DFT-HSE06 predicts that interstitial H in monoclinic HfO2 [P21/c] (charge -1) has an on-site IFC of H (softest axis) of 3.2 eV/Å², a middle eigenvalue of the on-site force-constant matrix of H of 7.3 eV/Å² and a H self-force constant along the stiffest principal axis of 8.5 eV/Å².
DFT-r2SCAN predicts that the H interstitial in beta-Si3N4 (charge state -1) has an on-site IFC of H (softest axis) of 7.5 eV/Å², a middle eigenvalue of the on-site force-constant matrix of H of 11.7 eV/Å² and a H self-force constant along the stiffest principal axis of 15.3 eV/Å².